Computed values

Compound; Symmetry; System; Functional; Formation energy of the defect with the Fermi level at mid-gap, under growth conditions that favour it [eV]
olivine-type Mg2GeSe4; -; lithium replacing magnesium; the study of a defect (r2SCAN, against HSE06's band edges, with one trapped carrier's self-interaction removed); 0.29
CdAg2SiSe4; Pmn2_1, orthorhombic; silver vacancy defect; the study of a defect (r2SCAN, against HSE06's band edges); 0.00
alpha-quartz-type GaAsO4; P3121; O vacancy; the study of a defect (r2SCAN, against HSE06's band edges); 1.31